* Ba3Ge2Te6 (I4/mmm, no. 139), neutral Ba_i, periodic cell with 33 atoms: r²SCAN (remark: doubtful: the average over energy may be far from the value at the Fermi level itself, and can even change the other way) DOS within ~0.4 eV of EF 0.215 states/eV per atom
* TiTaSi (P31m, no. 157), neutral Ti_Ta, periodic cell with 27 atoms: r2SCAN+SOC DOS within ~0.4 eV of EF 0.709 states/eV per atom